Bi$_6$Sb$_2$Se$_{11}$S, 2D slab
functional: r2SCAN
remark: doubtful: it includes the strain energy of another functional's geometry
mixing energy relative to isostructural Bi$_3$SbSe$_6$ and Bi$_3$SbS$_6$ sheets: 1.682 meV per atom